crystal & system & method & remark & long-range migration barrier from the deepest site (charge +1) [eV] \\
\hline
H at an interstitial site in amorphous InGaZnO$_{4}$ formed by cooling at 270 K/ps & N = 168 atoms, sample 3 & DD-PBE0 & a learned potential made the glass; the activation energy is too high, to judge by measurements & 1.59 \\